Computed values

[r²SCAN] Ga3PAsSb in Imm2, (100) surface, 6.0 Å film: work function = 4.73 eV